DFT results

Formula	Symmetry	Case	Theory	Remark	Result
Mg5Zn	R32	Al substituting for Zn, 1 in 8	HSE06 hybrid DFT	-	DOS near EF (about ±0.4 eV) 0.300 states/eV per atom
CuIrRhSi	F-43m, No. 216	-	OFR2	-	DOS near EF (about ±0.4 eV) 0.431 states/eV per atom
Zr2V3Ir	R-3m	Pt substituting for Ir, 12.5% Pt	r²SCAN+SOC	doubtful: the average over energy may be far from the value at the Fermi level itself, and can even change the other way	DOS near EF (about ±0.4 eV) 0.785 states/eV per atom
Ti2TaSi6	C222	-	N12	-	DOS near EF (about ±0.4 eV) 0.327 states/eV per atom
BPt2	P6_3/mmc, No. 194	Ta substituting for Pt, 1 out of 16	DFT (PBEsol)	-	DOS near EF (about ±0.4 eV) 0.519 states/eV per atom
BiMnPd5	P4/mmm, No. 123	neutral Pd antisite on the Mn site, 28 atoms per supercell	DFT (PBEsol)	-	DOS near EF (about ±0.4 eV) 0.611 states/eV per atom; spin polarization near EF 10.04 %; total spin magnetic moment of the cell 13.46 μ_B; maximum local spin moment 4.001 μ_B
Ag3In	C2/m, No. 12	Zn substituting for In, 1 out of 8	DFT (PBEsol)	-	DOS near EF (about ±0.4 eV) 0.302 states/eV per atom
C3Hf3NZr	Cm, No. 8	neutral C vacancy defect (site 3 of 6), 48 atoms per supercell	DFT (PBEsol)	doubtful: it relaxed to a cell whose proportions differ from the given one's by over 8%	DOS near EF (about ±0.4 eV) 0.190 states/eV per atom
Al8CoHf2	Cmmm, No. 65	-	SOGGA	-	DOS near EF (about ±0.4 eV) 0.376 states/eV per atom
RhY6Zn5	C2/m, No. 12	Ga substituting for Zn (next to 8 Y and 6 Zn), 1 out of 15	DFT (PBEsol)	-	DOS near EF (about ±0.4 eV) 0.680 states/eV per atom
Ge3S2Se	Ima2, No. 46	-	r²SCAN+rVV10	-	DOS near EF (about ±0.4 eV) 0.075 states/eV per atom; GeS–GeSe mixing energy (Amm2 endmembers as reference) 2.482 meV per atom
Mo5Ta7	Cmmm, No. 65	-	HSE06 hybrid DFT	-	DOS near EF (about ±0.4 eV) 0.682 states/eV per atom
C2Nb3	C2/m, No. 12	-	HSE03	-	DOS near EF (about ±0.4 eV) 0.339 states/eV per atom
MoNbSe8Ta2	P-6m2, No. 187	vanadium substituting for Nb, 1 out of 4	BEEF-vdW	-	DOS near EF (about ±0.4 eV) 0.554 states/eV per atom; total spin magnetic moment of the cell 0.034 μ_B; maximum local spin moment 0.002 μ_B
VNbMo2O10	P4mm	-	HSE06 hybrid DFT	-	DOS near EF (about ±0.4 eV) 0.118 states/eV per atom; maximum local spin moment 0.726 μ_B
Cu2Ge4NbV	P4mm, No. 99	neutral Cu vacancy defect, 32 atoms per supercell	HSE06 hybrid DFT	-	DOS near EF (about ±0.4 eV) 0.214 states/eV per atom
C24Mo13Si2Ti13	P1, No. 1	dopants far apart	HSE06 hybrid DFT	doubtful: the cells may differ in a second way, such as a distortion that only some of them made, so their differences needn't come from the stated change	DOS near EF (about ±0.4 eV) 0.071 states/eV per atom
Co8RhS8	I4/mmm, No. 139	P substituting for S (5-fold site), 1 out of 16	TM	-	DOS near EF (about ±0.4 eV) 0.512 states/eV per atom
MoNb3W3	Cm, No. 8	Cr substituting for W (site 1 of 3), 1 out of 12	BEEF-vdW	-	DOS near EF (about ±0.4 eV) 0.643 states/eV per atom
GaIr2	P2/m, No. 10	neutral Ir vacancy defect (next to 2 Ga and 10 Ir), 24 atoms per supercell	HSE06 hybrid DFT	-	DOS near EF (about ±0.4 eV) 0.384 states/eV per atom
OZr2	P-31m, No. 162	neutral interstitial O, 27 atoms per supercell	r2SCAN meta-GGA	-	DOS near EF (about ±0.4 eV) 0.377 states/eV per atom
NbPd2Pt5	I4/mmm, No. 139	-	OFR2	-	DOS near EF (about ±0.4 eV) 0.859 states/eV per atom
MoNbW2	Fm-3m, No. 225	Ta substituting for Nb, dopant: Ta, 12.5%	MS-B86bl	-	DOS near EF (about ±0.4 eV) 0.464 states/eV per atom
FeRuScTa	F-43m, No. 216	-	OFR2	doubtful	DOS near EF (about ±0.4 eV) 0.362 states/eV per atom